| formula | space group | case | functional | calculated VBM–CBM gap [eV] |
|---|---|---|---|---|
| InGaAl2N4 | I-4 | +2.4% uniaxial strain along [100], other dimensions held | PBE0@PBE | 3.91 |
| As2PbSn | - | 2D form | LDA | 0.57 |